{"compound": "NbAlPbSrO₆", "space_group": "F4̄3m", "method": "mBJ", "remark": "doubtful", "harmonic mean of the directional hole effective masses [m_e]": 1.052}
{"compound": "AlTl₂H₅", "space_group": "P4/mmm", "method": "evGW0@r2SCAN", "calculated electronic band gap [eV]": 2.28}